{"compound": "monoclinic hafnium(IV) oxide", "space_group": "P21/c, #14", "system": "point defect Ta_i, total spin moment of 0 μB in the +3 charge state and 1 μB in the +2 charge state", "method": "DFT-r2SCAN", "remark": "the spin is unsure", "mass-weighted displacement ΔQ between the charge states (+3/+2) [amu^½ Å]": 2.68, "largest displacement of an atom between the charge states (+3/+2) [Å]": 0.16}